At the HSE06 level, a (101)-oriented RuYSb2 surface [P4/nmm] (11.8 Å slab) (remark: doubtful: it includes the strain energy of another functional's geometry) shows a surface energy σ of 1.0 J/m^2. According to PBEsol, a (110)-oriented GaPt2Ti2Sb surface [I-42d] (8.6 Å slab) has a surface energy σ of 1.8 J/m^2.